Simulation summary

formula, symmetry, case, theory, remark, ionization potential [eV], measured
rhombohedral Ga2TeSe, R3m, "atomically thin sheet, 3 layers", rVV10, doubtful, 4.64, -
wurtzite silicon carbide(10-10) slab, -, "5.4 Å film, hydrogen-capped", DFT (PBE), -, 5.06, -
orthorhombic tridymite (silica), C2221, "(110) surface, 8.8 Å film", PBE+D3(BJ), -, 7.25, SiO2 (amorphous): ionisation energy 9.4 eV
antifluorite magnesium stannide(111) slab, -, 15.6 Å film, r2SCAN meta-GGA, -, 3.40, -
wurtzite gallium antimonide(10-10) slab, -, 11.2 Å film, PBE+D3(BJ), -, 4.45, GaSb (F-43m): ionisation energy 4.76 eV
orthorhombic Zn2CdS3(100) slab, Cmc21, 17.8 Å film, r2SCAN meta-GGA, -, 6.47, -
orthorhombic SiSn(100) slab, Pmm2, "6.4 Å film, hydrogen-capped", DFT (PBE), -, 4.72, -
Al3NPSb, Cm, "(010) surface, 7.3 Å film", r2SCAN meta-GGA, -, 5.20, -
GeP, -, "Si substituting for Ge (site 3 of 3) in a sheet, 1 in 18", DFT (PBEsol), -, 5.65, -
trigonal MoSeTe, P-3m1, "atomically thin sheet, 3 layers", HSE06@PBE, doubtful, 4.35, -
orthorhombic TiVO4(010) slab, Pmn21, 3.7 Å film, HSE06+D3(BJ)-ATM, "doubtful: the step to a band edge, which was taken from another method's bands, may not hold here", 6.70, -
wurtzite MgTe, P63mc, "(10-10) surface, 4.0 Å film", HSE06@PBE, -, 6.32, -